Computed values

According to r2SCAN, the Ni-Al compound Ni3Al5 (C2/c, no. 15) has a mean atomic volume of 13 Å³/atom.
According to r2SCAN+rVV10, CH4AgClN2S (Pbca) has a m_e*[001] of 0.65 m₀, an electron m* (∥ b) of 0.79 m₀ and a m_e* along a of 13 m₀.
At the r2SCAN level, CsOsC3O3Cl3 (P21/c, no. 14) shows an elastic tensor component C44 of 4.8 GPa, an elastic tensor component C55 of 3.9 GPa, an elastic tensor component C66 of 3.6 GPa, an elastic tensor component C15 of 3.1 GPa, an elastic tensor component C25 of -0.5 GPa and an elastic tensor component C35 of 2.2 GPa.
According to r2SCAN, the Co-Ni-Pd compound CoNi5Pd2 (Immm, no. 71) has a n(Co 3d) per atom summed over filled states of 7.7, an E_F-referenced center of mass of the occupied Co 3d partial DOS of -3.16 eV, a n(Ni 3d) per atom summed over filled states of 8.8, an E_F-referenced center of mass of the occupied Ni 3d partial DOS of -2.20 eV, a n(Pd 4d) per atom summed over filled states of 9.3 and an E_F-referenced center of mass of the occupied Pd 4d partial DOS of -3.09 eV.